Simulation summary

* W-site Si at the symmetric tilt grain boundary with (103) boundary plane and [010] tilt axis in C11b WSi₂, boundary-plane supercell of 1.00 nm² containing one antisite atom: DFT (PBEsol) (remark: not checked against measurements) segregation energy from a substitutional site in bulk WSi2 (negative if bound) (most stable site) -1.36 eV
* silicon-I, silicon self-interstitial complexed with substitutional germanium, M_tot = 1 μ_B at q = +1, M_tot = 0 μ_B at q = 0, metastable state at q = +1: HISS (remark: it has rearranged away from the named sites; one charge is never the lowest (negative U); from an extrapolated curve; such barriers missed their lab check, and real ones can be far lower) classical capture barrier from the configuration-coordinate curves (electron capture at charge +1) 0.47 eV, classical capture barrier from the configuration-coordinate curves (hole capture at charge 0) 0.10 eV
* Q³ α-cristobalite SiO₂(101) surface (4.9 SiOH nm⁻²), gain peak (mostly the C-O stretch of O bonded to C and Hf) in the infrared difference spectrum (after less before, reacting groups only, field normal to the surface, 20 cm-1 line width) of the step O-HfCl3* + iPrOH → O-HfCl2(OiPr)* + HCl (earlier: HfCl4 binds at O-H and loses Cl as HCl), cell area 1.6 nm²: r2SCAN+rVV10 (remark: such values missed their lab check in r2SCAN+rVV10; the product may have lower forms) harmonic wavenumber 1158 cm-1
* dangling bond of As3≡Ga• type near the GaAs(110)/HfO₂ interface, 1.0 Å into the GaAs from interface 2, the lower (110) face of GaAs against HfO2, total charge 0, reaction: Ga• + HCl → Ga-Cl + H: LC-ωPBE (remark: one path at one site in one model; the released atom ends up bonded, not free; an end point may not be fully relaxed; not checked against measurements) energy of the initial state relative to the neutral dangling bond alone and HCl in the gas 1.22 eV, energy of the transition state relative to the neutral dangling bond alone and HCl in the gas 1.88 eV, energy of the final state relative to the neutral dangling bond alone and HCl in the gas 0.00 eV
* α-alumina, zinc substitutional on aluminum complexed with an yttrium substitutional on aluminum, charge +1, spin 1, about C1 symmetry, nucleus: Y with 8 O at 2.07 to 3.03 Å, part of the defect, 3.09 Å from the atom with the most spin: HSE06 hybrid DFT (remark: the isotropic part lacks core polarization) isotropic ⁸⁹Y hyperfine coupling a -5.57 MHz, axial ⁸⁹Y hyperfine coupling b (A∥ = a + 2b) -1.58 MHz
* ZB gallium arsenide, interstitial lithium complexed with a zinc substitutional on gallium, most favourable atomic arrangement for each defect charge: HSE06 hybrid DFT change in formation energy at a hydrostatic volume change of -1.5% (charge 0) 48 meV, change in formation energy at a hydrostatic volume change of +1.5% (charge 0) -48 meV, change in formation energy at -2% biaxial strain in the (001) plane in the most favourable orientation (charge 0) 74 meV, change in formation energy at +2% biaxial strain in the (001) plane in the most favourable orientation (charge 0) -74 meV, change in formation energy at -1% strain under uniaxial stress along [110] in the most favourable orientation (charge 0) 18 meV, change in formation energy at +1% strain under uniaxial stress along [110] in the most favourable orientation (charge 0) -20 meV
* rhombohedral Bi2Se3 in R-3m, interstitial Fe: r2SCAN+rVV10 distance from the Fe atom to its nearest neighbour, Se (charge +3) 2.33 Å, distance from the Fe atom to its nearest neighbour, Se (charge +2) 2.63 Å
* orthorhombic zirconium disilicide (ZrSi₂) in Cmcm, V_Zr–P complex, P coordination: 2 Si + 5 Zr, one Si relocated (Si site → Zr site): r2SCAN meta-GGA (remark: not checked against measurements) binding energy of interstitial P to the vacancy (positive if they attract, without zero-point energy) 2.41 eV, binding energy of interstitial P to the vacancy (positive if they attract, with zero-point energy) 2.40 eV
* bixbyite In2O3 in Ia-3, Rh on In's site, on the In site with 6 O neighbours at a mean 2.18 Å, net spin 1 μB at charge +1 and 0 μB at charge 0: HISS (remark: such values missed their lab check) vertical emission energy if radiative (electron capture at charge +1) 1.08 eV, vertical photoionization energy (electron release from charge 0) 2.63 eV
* amorphous Si3N4 with 4.3 F and 4.3 NH per nm², Cl atom (bonded to Zr; one of 4 alike) of intact adsorbed ZrCl4, coverage 0.86 per nm²: HSE06 ΔSCF on r2SCAN+rVV10 geometries (remark: not checked against measurements; one small patch, and a learned potential made the glass; the surface is metastable, as it has a lower form) core-level Cl 2p3/2 binding-energy shift (relative to Cl bonded to Zr in gaseous ZrCl4) -2.14 eV
* reaction Co(Me-amd)2* → Co(CH3NC(CH2)NCH3)(Me-amd)* + H* on Si-terminated CoSi2(111) precovered with 6.1 Co per nm², 1.49 nm² cell, Me-amd: N,N'-dimethylacetamidinate: r2SCAN+rVV10//rev-vdW-DF2 (remark: the same calculation in rev-vdW-DF2 missed its lab check on clean surfaces' barriers; may include the slab's own magnetism; the program warned about an electronic state; may be bound too weakly, as this method favours another spin) activation barrier from the adsorbed reactant 0.78 eV, energy of the transition state relative to the gas-phase reactant -3.27 eV
* (0001) face of bare ruthenium, ordered monolayer of the thiol C6HF5S (R-SH → RS* + ½ H2, R = pentafluorophenyl), 3.17 molecules/nm², 2 per cell: optB88-vdW on rev-vdW-DF2 geometries (remark: this kind of calculation missed its lab check; such changes were mostly too negative; noisy by about 0.05 eV; a ring has leant over, and binds through its carbons) change in work function on coating 0.22 eV
* rutile (titanium dioxide), zinc substitutional on titanium, charge -1, spin 1/2, about Cs symmetry, nucleus: Zn with 6 O at 2.05 to 2.11 Å, part of the defect, 2.11 Å from the atom with the most spin: r2SCAN on HSE06 geometries (remark: this charge is never the stable one; the isotropic part lacks core polarization) isotropic ⁶⁷Zn hyperfine coupling a -10.7 MHz, axial ⁶⁷Zn hyperfine coupling b (A∥ = a + 2b) -0.68 MHz
* reaction HfCp2* → Hf(Cp)* + (Cp)* on Si-terminated HfSi(210) (axes b < c < a): rev-vdW-DF2 (remark: this method missed its lab check; DFT didn't follow the whole path) activation barrier from the adsorbed reactant 0.64 eV
* orthorhombic (Pca2_1) ZrO₂(001) ferroelectric capacitor with Mo(110) electrodes at zero bias, 8 cation planes thick, bcc Mo strained to fit the film, abrupt single-domain model, polarization counted from cubic fluorite, with 1/2 O removed and 1/2 N added for each outermost cation at its top interface, at the top electrode: PBEsol with a finer k-mesh on r2SCAN+rVV10 geometries (remark: the same calculation in r2SCAN+rVV10 missed its lab check; includes any change in the interface's bonding) change in the electron barrier on polarization switching (pointing away from the electrode minus toward it) 0.55 eV
* clean Al(111) surface after addition of 14.5 F/nm², recoil ejection of F from the surface, F knocked outward at 0° to the surface normal, no atom higher, 1 F-Al bond to the substrate, 0.83 nm² supercell at 0 K: r2SCAN molecular dynamics (remark: not checked against measurements) outward kinetic energy left to the F once it has escaped (estimated after a recoil of 8.851 eV) 0.77 eV, outward kinetic energy left to the F once it has escaped (estimated after a recoil of 10.16 eV) 2.33 eV